formula, symmetry, theory, "Γ_4ph/Γ_total of heat-carrying phonons at 300 K (r2SCAN+U, BTE) [%]", "phonon mean free path at 50% cumulative lattice thermal conductivity at 300 K (BTE, r2SCAN+U) [nm]", "average κ_L at 300 K without isotope scattering (r2SCAN+U, phonon BTE) [W/m-K]"
rhombohedral TiGeO3, "R-3, #148", r2SCAN+U+rVV10, 7.5, 158.5, 12.08